| formula | system | functional | DOS within ~0.2 eV of E_F [states/eV per atom] |
|---|---|---|---|
| Mn4Al3 | (001) slab, about 10 Å thick ({100} on the underlying cubic axes) | HSE06 | 0.623 |